Computed values

Task: estimate the optB86b-vdW result for the (110) surface of VPtGa [No. 107] (d_slab = 9.8 Å) (remark: doubtful: it includes the strain energy of another functional's geometry).
Answer: surface formation energy 1.98 J/m²